First-principles data

Within r²SCAN, a substitutional F impurity at the O site (F_{O}) in bromellite (beryllia) (defect charge of -1) (remark: such values missed their lab check, which had only other elements; functionals differ on Be's initial-state shifts) is found to have an initial-state Be 1s core-level binding energy shift relative to the pristine crystal for an atom 1.5 Å from the defect center of -0.39 eV, a Be 1s ΔBE (initial state, defective minus perfect crystal, 2-atom average at 1.8 Å from the defect center) of -0.20 eV, an initial-state Be 1s BE shift vs. pristine bulk (one atom at 2.5 Å from the defect center, lower-valued of 2 distinct environments there) of -1.24 eV, an initial-state Be 1s core-level binding energy shift relative to the pristine crystal, averaged over 2 atoms at 2.5 Å from the defect center (higher value of 2 inequivalent site types at that distance) of -0.33 eV, an initial-state Be 1s BE shift vs. pristine bulk (one atom at 2.8 Å from the defect center, lower-valued of 2 distinct environments there) of -1.42 eV and an initial-state Be 1s core-level shift (CLS, binding-energy scale) from pristine bulk for one atom in the shell 2.8 Å from the defect center, higher in value of the shell's 2 site classes of -0.52 eV.